r2SCAN+rVV10 run on Si(100)-2×1 with the dangling bond of every dimer atom saturated by one Cl, etch step (*Si)2(*SiCl)SiCl + H2O(g) → (*Si)2(*SiCl)Si(OH) + HCl(g) (H2O replacing Cl), 1.18 nm² supercell finished: dipole change Δμ per cell along the outward surface normal (TS minus starting surface) = 0.28 e Å, net charge on the reacting Si atom at the transition state from Hirshfeld population analysis = 0.14 e, net charge on the reacting Cl atom at the transition state from Hirshfeld population analysis = -0.21 e, net charge on the reacting O atom at the transition state from Hirshfeld population analysis = -0.14 e, net charge on the reacting H atom at the transition state from Hirshfeld population analysis = 0.14 e, outward surface dipole change per cell from before to after the step, with any gas-phase product removed = 0.13 e Å
r2SCAN+rVV10 run on (101)-oriented α-cristobalite SiO₂ with 4.9 single surface silanol groups per square nanometer, etch step (*O)3Sn(OH) + HCl(g) → (*O)3SnCl + H2O(g) (HCl replacing OH; Sn in place of the reacting Si atom), 1.63 nm² supercell (remark: the saddle covers only a later part of the step) finished: dipole change Δμ per cell along the outward surface normal (TS minus starting surface) = 0.13 e Å